Simulation summary

Within PBEsol, Ga2AlBAs4 [P3m1] (-1.5% uniaxial strain along [1-100]) (remark: without LO-TO splitting) is found to have a highest optical phonon frequency at Γ of 606 cm^-1.